Computed values

Formula	Theory	Remark	Ea,fwd (from the adjacent pre-TS minimum) [eV]	Barrier of the reverse reaction from the nearest minimum on the product side of the transition state [eV]
scission of surface-bound CHNH into surface-bound CH and NH on Rh(111)	non-spin-polarized r2SCAN+rVV10//rev-vdW-DF2	the same calculation in rev-vdW-DF2 missed its lab check; these minima needn't be the lowest	0.983	0.410
scission of surface-bound CCHC(C)CHCCHC into surface-bound CCHC(C)CHC and CHC on Ru(10-11)	non-spin-polarized r2SCAN+rVV10//rev-vdW-DF2 in VASP	the same calculation in rev-vdW-DF2 missed its lab check; these minima needn't be the lowest	0.442	0.307
IrH(CO)3* + H* -> Ir(CO)3* + H2* on Ir (111)	non-spin-polarized r2SCAN+rVV10//rev-vdW-DF2 in VASP	the same calculation in rev-vdW-DF2 missed its lab check; these minima needn't be the lowest	1.089	0.078
CCCHCHCHCHCHO* + O* -> CCCHCHCHCHCO* + OH* on Cu (111)	non-spin-polarized r2SCAN+rVV10//rev-vdW-DF2	the same calculation in rev-vdW-DF2 missed its lab check; these minima needn't be the lowest	1.394	0.609
the reaction BHBr* → BH* + Br* on Mo(110)	non-spin-polarized r2SCAN+rVV10//rev-vdW-DF2 in VASP	the same calculation in rev-vdW-DF2 missed its lab check; these minima needn't be the lowest	0.069	0.547